Calculations on Y2PTe (space group R3m) with r2SCAN+rVV10 yield a density of states at the Fermi level with spin-orbit coupling of 0.49 per eV per atom.